Computed values

Ca₃SnI₈ in R3̄m by r2SCAN+rVV10 → crystal density 4.30 g/cc, decomposition energy (negative if stable) 1 meV atom⁻¹, atomisation energy per atom 3.33 eV per atom
ZnSn₂Cl₆ in R3 by HSE06 → calculated direct band gap 4.60 eV
RbLuS₂ in R3̄m by r2SCAN+rVV10 → crystal density 5.24 g/cc, decomposition energy (negative if stable) -209 meV atom⁻¹, atomisation energy per atom 5.02 eV per atom
chiolite Na₅Al₃F₁₄ by r2SCAN+rVV10, harmonic → lowest Γ-point optical phonon frequency (r2SCAN, negative if imaginary) -17 cm^-1, ω_max(Γ) (r2SCAN, no LO-TO splitting) 722 cm^-1, r2SCAN frequency of the softest cell-doubling mode (imaginary shown as negative) 11 cm^-1, r2SCAN most negative phonon frequency (0 if no imaginary modes) -17 cm^-1, highest lattice vibrational frequency from the r2SCAN meta-GGA 738 cm^-1
AgBS₃ in P2₁/c by PBEsol → crystal density 3.77 g/cc
VMoO₅ in P4/n, double counting: following, kelvin: 600 by PBEsol+DMFT at 600 K → magnetic-ion contribution to the states at the poorer edge of the DMFT gap (0 if there is no gap or a wide band sets it) 41 %
HfMoO4(TeO3) in P3m1 by r2SCAN → E_f -2.26 eV per atom
RbTaO3 in Amm2 by PBEsol → crystal density 7.98 g/cc
SrCuAs in P6₃/mmc by r2SCAN → crystal density 5.61 g/cc, decomposition energy (negative if stable) -83 meV atom⁻¹, atomisation energy per atom 3.80 eV per atom
V₆RhSi in Pm3̄ by r2SCAN → crystal density 6.93 g/cc, decomposition energy (negative if stable) 23 meV atom⁻¹, atomisation energy per atom 5.18 eV per atom, DOS at EF 1.14 per eV per atom
NiFeOF3 in P-421m by r2SCAN+U → E_f -2.17 eV per atom
SrAlTaO₅ in C2/c by r2SCAN → clamped-ion permittivity ε∞ computed with the r2SCAN functional 3.64